Computed values

compound  space group  case  theory  remark  result
Dy12Ti2Si10O41  C2/m  -  r²SCAN  -  shear modulus 57 GPa; Young's modulus 150 GPa
K3Sr5Ge4Ta4O24  P-43m  -  r²SCAN  -  density 6.85 g/cm³; energy above competing phases 82 meV/atom; cohesive energy 5.87 eV/atom; states at Fermi level 0.22 per eV per atom
SrNi2Ge2  I4/mmm  -  GGA-PBEsol  -  bulk modulus 82 GPa
Ca8Ni15O20(PO6)(O2)7  Pm  -  r²SCAN+U  -  volume 12.9 Å³ per atom
manganese scandium nitride (Mn4ScN5)  P3m1  -  r²SCAN  -  volume 11.1 Å³ per atom
Y3SbS6  R-3  -  r²SCAN+rVV10  -  calculated least direct gap 2.20 eV
HfSi3S8  P21  -  r²SCAN+rVV10  -  volume 23.2 Å³ per atom
barium iridium oxide (BaIr3O6)  Cmcm  (001) face  r²SCAN  on (001), next to Ba and O  barrier to splitting gaseous H2 in r2SCAN 0.58 eV; barrier to splitting adsorbed H2 in r2SCAN 0.74 eV; transition-state energy for splitting H2 in r2SCAN 0.58 eV